Computed values

RbBrF2 (space group R-3m) by DFT (PBEsol) (remark: without LO-TO splitting) -> ω_max(Γ) 457 cm^-1